DFT results

ωB97M-V//ωB97X-D3(BJ) gives the gas-phase dissociation RhCl(NH2)⁻ → RhCl⁻ + NH2 (remark: not checked against measurements; spin-contaminated) a dissociation energy at 0 K of 3.27 eV.
LAK + Landauer transport predicts that the Cl-intercalated hcp Ru(0001) / hcp Ru(0001) junction at 12.3 Cl atoms per nm² (bottom-up layer sequence, 0° between close-packed rows) (remark: the same calculation in r2SCAN missed its lab check on sharp joins of pure metals; an idealized interface; tunneling, so only an order of magnitude) has a specific resistance of 262 fΩ m², a mean electron reflection probability of 99.8 % and a Landauer conductance per area of 0.003814 ×10¹⁵ S/m².
harmonic transition-state theory on optB88-vdW//rev-vdW-DF2 gives CH3NH(ads) → CH3N(ads) + H(ads) on Si-terminated IrSi(011) (axes b < a < c) (remark: the same calculation in rev-vdW-DF2 missed its lab check on barriers) a log10 of the forward rate constant in s⁻¹ (200 °C) of -3.1, a log10 of the forward rate constant in s⁻¹ (300 °C) of -0.5, a log10 of the forward rate constant in s⁻¹ (400 °C) of 1.3 and a log10 of the backward rate constant in s⁻¹ (300 °C, per site at unit coverages) of 8.7.
scalar-relativistic MP2 predicts that a pair of neutral F and Te atoms in vacuum (lowest-energy state found, with respect to the isolated atoms) (remark: not checked against measurements) has an interaction energy (1.8 Å apart) of -3.552 eV.
r2SCAN+rVV10 gives a neutral Zn atom on In's site in H-covered InP(001)-2×2 (each dimer carrying one hydrogen atom, supercell area 1.39 nm²) (remark: this method missed its lab check; a carrier lies partly on the slab's underside) a segregation energy from the tenth atomic layer to the second atomic layer (negative if favourable) of -0.11 eV, a segregation energy from the tenth atomic layer to the fourth atomic layer (negative if favourable) of -0.17 eV, a segregation energy from the tenth atomic layer to the sixth atomic layer (negative if favourable) of -0.04 eV and a segregation energy from the tenth atomic layer to the eighth atomic layer (negative if favourable) of -0.03 eV.
rev-vdW-DF2 gives an ordered monolayer of the amine C8H19N (R-NH2 → RNH2*, R = octyl) on bare TiN(100) (4.48 molecules per nm², 2 per cell) (remark: this kind of calculation missed its lab check; such tilts were far too large) a mean tilt of the tails from the surface normal of 34.5 degrees.
CCSD(T)//ωB97X-D3(BJ) predicts that the gas-phase dissociative ionization e⁻ + ZrMe(OMe) → ZrMe⁺ + OCH3 + 2 e⁻ (remark: not checked against measurements; a ground state's spin is unsure) has a thermochemical threshold energy at 0 K of 11.26 eV.
HSE gives iridium replacing hafnium (Ir_{Hf}) in monoclinic hafnium dioxide [P21/c, No. 14] (energetically preferred configuration in each charge state) (remark: the spin is unsure; the supercell may bias an open shell's anisotropy; not checked against measurements) a transition level above the valence band top at a hydrostatic volume change of -1.5% (+1/0) of 1.724 eV, a transition level above the valence band top at a hydrostatic volume change of +1.5% (+1/0) of 1.575 eV, a transition level above the valence band top at -2% biaxial strain in the (001) plane (+1/0) of 1.682 eV, a transition level above the valence band top at +2% biaxial strain in the (001) plane (+1/0) of 1.651 eV, a transition level above the valence band top at -1% strain under uniaxial stress along [100] (+1/0) of 1.688 eV and a transition level above the valence band top at +1% strain under uniaxial stress along [100] (+1/0) of 1.600 eV.
PBE0-D3(BJ)//ωB97X-D3(BJ) gives the gas-phase dissociative ionization e⁻ + SeH(OEt) → Se(OEt) + H⁺ + 2 e⁻ (remark: not checked against measurements) a thermochemical threshold energy at 0 K of 16.51 eV.
r²SCAN gives an N DB with three Ga back bonds near the SiO2/GaN interfaces on the polar faces (0.8 Å into the GaN from interface 2, the N face, (000-1), of GaN against SiO2, total charge +1, reaction: N-H + H on an anion → bare N + H2) (remark: one path at one site in one model; only H's modes are counted; not checked against measurements) a zero-point correction to the forward barrier (with hydrogen) of -0.240 eV, a zero-point correction to the forward barrier (with deuterium) of -0.170 eV, a zero-point correction to the reverse barrier (with hydrogen) of -0.020 eV, a zero-point correction to the reverse barrier (with deuterium) of -0.014 eV, a zero-point correction to the reaction energy (with hydrogen) of -0.220 eV and a zero-point correction to the reaction energy (with deuterium) of -0.156 eV.
r2SCAN+rVV10 predicts that the reaction HfCl3* + F* + HCl(g) → HfCl4* + HF(g) at a top Hf atom (originally bonded to already come out onto the surface, 6.3 Å from its site, and has 6 F) on HfO2(-111) (monoclinic, fluorinated surface, 18.3 F/nm²) (on a reconstructed surface, cell area 1.31 nm²) (remark: not checked against measurements; a state may be metastable; includes a rearrangement of the surface; the surface has many rebuilt forms, and lower ones may exist; the surface is metastable, as it has a lower form) has a reaction energy of the ligand's uptake of 0.47 eV.
HSE06 (partly with r2SCAN force constants) + T-matrix and Boltzmann transport predicts that Mg on Be's site in wurtzite BeO [P63mc] (neutral, 1e20 defects/cm³) (remark: the same calculation in r2SCAN missed its lab check) has a mean phonon-defect scattering rate from the force-constant change alone (3 THz) of 0.63 ns⁻¹, a mean phonon-defect scattering rate from the force-constant change alone (4 THz) of 2.4 ns⁻¹, a mean phonon-defect scattering rate from the force-constant change alone (6 THz) of 22 ns⁻¹, a mean phonon-defect scattering rate from the force-constant change alone (8 THz) of 120 ns⁻¹, a mean phonon-defect scattering rate from the force-constant change alone (12 THz) of 67 ns⁻¹ and a mean phonon-defect scattering rate from the force-constant change alone (16 THz) of 37 ns⁻¹.
rev-vdW-DF2 on r2SCAN+rVV10 geometries gives one Sn atom on free-standing monolayer 1H-MoSe2 with two neighbouring empty Se columns (remark: the same calculation in r2SCAN+rVV10 missed its lab check) a binding energy (at its deepest site, against the free atom, positive if bound) of 3.81 eV, an energy relative to the free atom (at the transition state for passing through) of -2.46 eV, an energy relative to an adatom on the pristine sheet (at its deepest site) of -2.70 eV and an energy relative to an adatom on the pristine sheet (at the transition state for passing through) of -1.35 eV.
r2SCAN+rVV10 predicts that rock salt-type GaN:Ca,Nb (4.17% Ca, 2.08% Nb, relative to all cations) (zero external stress, random alloy modelled by one Ga45Ca2NbN48 SQS) has an effective coordination number of N of 5.8 and a mean bond length of N of 2.115 Å.
B2GP-PLYP-D3(BJ)//ωB97X-D3(BJ) predicts that the gas-phase dissociative electron attachment e⁻ + InMeI → InI⁻ + CH3 (remark: not checked against measurements) has a thermochemical threshold energy at 0 K of -0.07 eV.
r²SCAN gives an O atom (neighbours Ga at 1.87 Å (which has 4 O), In at 2.16 Å (5 O), In at 2.21 Å (5 O), In at 2.36 Å (5 O); 2.32 Å from the defect) at interstitial H (charge -1; as H on metal; nearest metals In at 2.1 Å, In at 2.1 Å, Zn at 2.7 Å, Ga at 2.7 Å and In at 2.7 Å) in amorphous InGaZnO4 (remark: such values missed their lab check; a learned potential made the glass; usually not the lowest form at this charge) a quadrupole coupling C_Q of ¹⁷O of 2.01 MHz and a field-gradient asymmetry η of 0.44.